Calculated properties

r2SCAN gives FeMnZn6 [P4/mmm] an E_f of -0.06 eV/atom.